Within DFT (PBEsol), CdZn2C3N6 in C2/m is found to have a shear sound speed (polycrystalline) of 2.616 km s⁻¹ and an elastic Debye temperature θ_D of 392.0 K.